optB86b-vdW gives a Br dopant on an O site (BrO) (site 1 of 2) in nickel metaborate (NiB2O4) (C2/c) (x_Br = 12.5%) (remark: not the ground state) a calculated E_LUMO − E_HOMO of 0.387 eV.

PBEsol gives Cs2AuCuSeS (P1) (remark: doubtful: it relaxed to a cell whose proportions differ from the given one's by over 8%) a K_0 of 16 GPa.

TM gives a (100) surface slab of Pd2AuIn2 (slab thickness of about 11 Å, indexed in the ordered cell, In atoms nearest the surface replaced with Sb) a vacuum work function of 4.59 eV.

HSE06 predicts that K6Na6Pt6SbTe11 (Cm) has a calculated largest spacing between adjacent energy levels near the Fermi level of 0.752 eV, a calculated E_LUMO − E_HOMO of 0.752 eV and a largest atomic spin magnetic moment of 0.268 Bohr magnetons.

HSE06 predicts that the (100) face of CdHg2STe2 (Imm2) (6.7 Å thick) has a calculated band gap of 1.27 eV.

optB88-vdW predicts that a (001) surface slab of ZrAuAl2 (slab thickness of about 13 Å, indexed in the ordered cell, Al atoms nearest the surface replaced with Ga) has a vacuum work function of 4.38 eV.

HSE06 predicts that the (010) face of Cd4HgSeTe4 (Imm2) (11.4 Å thick) has a CBM depth below vacuum of 4.19 eV.

PBEsol predicts that a neutral vacant Pd site (VPd) (site 1 of 4) in Pd13Tl9 (P-3m1) (44 atoms/cell) has an average DOS within approximately ±0.4 eV of the Fermi level of 0.374 states/eV per atom.

rVV10 gives a neutral Se vacancy (site 3 of 5) in Nb2W2S3Se5 (Pm) (24-atom cell, from the pure elements) a formation energy of 3.01 eV.

MACE-MPA-0 (machine-learned potential) gives W substituting for Nb in Ta2NbCN2 (P3m1) (1 in 4) a substitution energy of 1.05 eV.

PET-OMat-S (machine-learned potential) predicts that the (010) face of ZnAl3 (C2/m) (8.4 Å thick) has a γ_surf of 0.86 J/m².

HSE06 gives a Ta dopant on a Hf site (TaHf) (site 2 of 2) in ordered Hf0.6Ti0.4N (I4/mmm) (1/15 substitution) (remark: doubtful: it includes the strain energy of another functional's geometry) a substitution energy of 1.37 eV.

BEEF-vdW predicts that a Bi dopant on a Ti site (BiTi) in titanium disilicide (TiSi2) (P3_212) (1/9 substitution) (remark: doubtful: it includes the strain energy of another functional's geometry) has a substitution energy of 5.24 eV.

rev-vdW-DF2 predicts that VS2 (Cmce) has a net magnetization of 0.24 μ_B/atom.

r2SCAN predicts that a neutral Al-on-As antisite (AlAs) (site 2 of 4) in In4Al3As4Sb3 (Cm) (42 atoms/cell) has a mean outward relaxation of the nearest neighbours around the defect of -0.013 angstrom and a maximum atomic displacement in the host lattice of 0.057 angstrom.

r2SCAN predicts that a S dopant on an O site (SO) (site 2 of 3) in RbTaP2O8 (C2/m) (1/24 substitution) has a calculated largest spacing between adjacent energy levels near the Fermi level of 2.951 eV and a calculated E_LUMO − E_HOMO of 2.951 eV.